| Formula | Symmetry | Case | Theory | Remark | Result |
|---|---|---|---|---|---|
| La4N2S3 | C2/c | ε_[010] = +3%, uniaxial | DFT (r2SCAN) | - | energy relative to the unstrained structure 6.573 meV/atom; uniaxial normal stress (compression negative) 2.838 GPa |
| BiCaI6K | P312 | (0001) plane strained biaxially by +1.6% | DFT (PBEsol) | - | energy relative to the unstrained structure 1.583 meV/atom; mean biaxial stress (tension positive) 0.353 GPa |
| InP (indium phosphide) | - | (110) plane strained biaxially by -0.75% | TM | - | energy relative to the unstrained structure 1.263 meV/atom; mean biaxial stress (tension positive) -1.034 GPa |
| HgTe (mercury telluride) | F-43m | (110) plane strained biaxially by +1.5% | r²SCAN+D3(BJ)+SOC | - | energy relative to the unstrained structure 3.224 meV/atom; mean biaxial stress (tension positive) 1.008 GPa |
| Br2PtS | P21/m | (100) plane strained biaxially by +2%, remaining dimensions unchanged | r²SCAN+rVV10 | - | energy relative to the unstrained structure 4.955 meV/atom; mean biaxial stress (tension positive) 1.543 GPa |
| BiO12Y6 | R-3 | (11-20) plane strained biaxially by -3% | MACE-MPA-0 (machine-learned potential) | - | energy relative to the unstrained structure 18.91 meV/atom; mean biaxial stress (tension positive) -7.219 GPa |
| ordered Si0.5Ge0.5 | P-6m2 | (0001) plane strained biaxially by +1%, remaining dimensions unchanged | Tersoff (force field) | - | energy relative to the unstrained structure 2.838 meV/atom; mean biaxial stress (tension positive) 2.091 GPa |
| Al3As2B2P3 | R3m | (0001) plane strained biaxially by +1.5%, remaining dimensions unchanged | MACE-MPA-0 (machine-learned potential) | - | energy relative to the unstrained structure 5.628 meV/atom; mean biaxial stress (tension positive) 3.222 GPa |
| ZrSe2 | R-3m | +1.5% biaxial strain in the (0001) plane | PET-OMat-S+D3(BJ) (machine-learned potential) | - | energy relative to the unstrained structure 4.108 meV/atom; mean biaxial stress (tension positive) 1.748 GPa |
| NiAs-type titanium monosulfide | - | (10-10) plane strained biaxially by -1.6% | MACE-MPA-0 (machine-learned potential) | - | energy relative to the unstrained structure 8.217 meV/atom; mean biaxial stress (tension positive) -5.572 GPa |
| 9R perovskite barium metasilicate | - | (11-20) plane strained biaxially by +2.4%, remaining dimensions unchanged | PET-OMat-S (machine-learned potential) | - | energy relative to the unstrained structure 13.77 meV/atom; mean biaxial stress (tension positive) 7.024 GPa |
| La2CrMoO8 | C2 | +3% uniaxial strain along [001], other dimensions held | DFT (r2SCAN) | doubtful | energy relative to the unstrained structure 7.230 meV/atom; uniaxial normal stress (compression negative) 5.541 GPa |